monoclinic InGa2Al3As2P4 in Cm, no. 8
functional: PBE+D4
mean electron effective mass: 0.20 m_e

monoclinic AlIn3BP5 in Cm, no. 8
functional: DFT (r2SCAN)
mean electron effective mass: 0.34 m_e

Cu8O2SeS in F-43m
functional: DFT (PBEsol)
mean electron effective mass: 0.23 m_e

rhombohedral MgHgS2 in R3m, no. 160
functional: revPBE
mean electron effective mass: 0.12 m_e

rhombohedral Bi2SSeTe in R3m, no. 160
functional: PBE+D3
remark: doubtful: the gap is so narrow that the bands may be inverted
mean electron effective mass: 0.14 m_e

monoclinic ScBiSb2Te6 in Pm, no. 6, ultrathin sheet, 2-layer slab
functional: DFT-LDA
remark: doubtful
mean electron effective mass: 0.27 m_e

monoclinic Bi4SeS3Cl4 in Pm, no. 6
functional: PBE+D3(BJ)
mean electron effective mass: 0.46 m_e

K2ReI3Cl3 in Fmm2
functional: DFT (PBE)
remark: doubtful
mean electron effective mass: 1.16 m_e

InGaAl4N6 in Cm
functional: DFT (PBEsol)
mean electron effective mass: 0.25 m_e

trigonal ScSnGeSbSe5 in P3m1, no. 156
functional: rVV10
mean electron effective mass: 0.55 m_e

rhombohedral In2AlGaS6 in R3, no. 146
functional: DFT-LDA
mean electron effective mass: 0.10 m_e

rhombohedral CsKGe2I6 in R3m, no. 160
functional: DFT (r2SCAN)
mean electron effective mass: 0.32 m_e